First-principles data

Compound & Symmetry & Case & Theory & Remark & Result \\
\hline
LaIrAl3 & I4mm & (100) surface, 6.4 Å film & PBEsol & - & density of states N(E) averaged over approximately E$_F$ ± 0.2 eV 0.691 states/eV per atom \\
Ni$_2$SnAs & Pmmn & (001) surface, 19.5 Å film & r2SCAN & - & density of states N(E) averaged over approximately E$_F$ ± 0.2 eV 0.565 states/eV per atom \\
Sc2Pt2In & P4/mbm & (101) surface, 12.1 Å film & LDA & doubtful & density of states N(E) averaged over approximately E$_F$ ± 0.2 eV 0.697 states/eV per atom \\
Li$_2$CuSn$_2$ & - & (001) thin film, about 10 Å thick, with In for the outermost Li & r2SCAN & doubtful & density of states N(E) averaged over approximately E$_F$ ± 0.2 eV 0.415 states/eV per atom \\
YSc2S3 & P-3m1 & (10-10) surface, 6.4 Å film & PBEsol & - & density of states N(E) averaged over approximately E$_F$ ± 0.2 eV 0.847 states/eV per atom \\
MnFe & R-3m & - & PBEsol & doubtful: the cells may be in different spin or electronic states, so their differences needn't come from the stated change & density of states N(E) averaged over approximately E$_F$ ± 0.2 eV 1.588 states/eV per atom; degree of spin polarisation around E$_F$ 6.88 %; maximum local spin moment 0.227 μB \\
Ca$_6$Mg$_2$O & Fm-3m & - & r2SCAN & - & density of states N(E) averaged over approximately E$_F$ ± 0.2 eV 0.723 states/eV per atom \\
La$_3$Co$_2$Ge$_4$ & C2/m & - & r2SCAN & - & density of states N(E) averaged over approximately E$_F$ ± 0.2 eV 0.503 states/eV per atom \\
NiZn$_2$Al$_6$ & P-62m & (10-10) surface, 17.9 Å film & PBEsol & doubtful: the k-mesh, or the interpolation on it, may be too coarse & density of states N(E) averaged over approximately E$_F$ ± 0.2 eV 0.307 states/eV per atom \\
BaCuSi & P4/nmm & (100) surface, 10.4 Å film & HSE06 & - & density of states N(E) averaged over approximately E$_F$ ± 0.2 eV 0.300 states/eV per atom \\
Hf3RhCu2 & - & (110) film, about 9 Å thick ({110} on the underlying cubic axes), with Ag for the outermost Cu & rev-vdW-DF2 & - & density of states N(E) averaged over approximately E$_F$ ± 0.2 eV 0.972 states/eV per atom \\
MoCo2 & P63/mmc & (10-10) surface, 12.0 Å film & HSE06 & - & density of states N(E) averaged over approximately E$_F$ ± 0.2 eV 0.396 states/eV per atom; degree of spin polarisation around E$_F$ -9.84 %; maximum local spin moment 2.199 μB \\